First-principles data

formula; theory; remark; result
PbS(100)/Ag2BaS2(10-11) heterojunction; r2SCAN+rVV10 with HSE06 band edges; -; valence band discontinuity ΔEv (positive if higher in PbS) 0.71 eV
double-layer TiNbS4; r2SCAN+rVV10; -; "interfacial normal stiffness 75.4 GPa/nm; shear stiffness 24.6 GPa/nm; vertical gap between the layers' outermost atomic centres 2.884 Å"
ZrW2(100) on a t-HfO2(100) substrate; r2SCAN+rVV10; this method failed a lab check: work of separation; W_sep 2.68 J/m²
PdCu3/AlAs(001) contact; r²SCAN; -; interface energy 0.63 J/m²